Calculations on SnSrSi (space group C2/m, No. 12) with r2SCAN yield a reflectance (450 nm) of 48 %, a reflectance (550 nm) of 47 %, a reflectance (633 nm) of 44 % and a reflectance (650 nm) of 44 %. Calculations on Mg5Rh6In (space group Immm) with r2SCAN yield a reflectance (450 nm) of 51 %, a reflectance (550 nm) of 53 %, a reflectance (633 nm) of 55 % and a reflectance (650 nm) of 55 %. With r2SCAN, we obtain for Ti4PTe5 (space group C2/m, No. 12) a reflectance (450 nm) of 40 %, a reflectance (550 nm) of 37 %, a reflectance (633 nm) of 42 % and a reflectance (650 nm) of 44 %. Calculations on Au3CuMg2 (space group Cmmm, No. 65) with r2SCAN yield a reflectance (450 nm) of 73 %, a reflectance (550 nm) of 79 %, a reflectance (633 nm) of 79 % and a reflectance (650 nm) of 79 %.